KBr3(11-20) surface (space group R-3m) (t_film = 10.6 Å) was studied in DFT-LDA (remark: doubtful: it includes the strain energy of another functional's geometry), where its surface energy equals 0.1 J/m².
Within HISS, NbB2 (space group P6_3/mmc) is found to have a density of states within about 0.4 eV of the Fermi level of 0.083 states/eV per atom.
Nb2IrSi2(100) surface (space group P4/mbm) (t_film = 12.2 Å) was studied in HSE06 hybrid DFT (remark: doubtful: it includes the strain energy of another functional's geometry), where its surface energy equals 2.5 J/m².
Within PBEsol+DMFT, ScVSb (space group Pnma) is found to have a largest lasting moment of a d shell in the paramagnet of 0.502 μB, a largest instantaneous moment of a d shell of 2.022 μB and a mass enhancement of the quasiparticles of 1.368.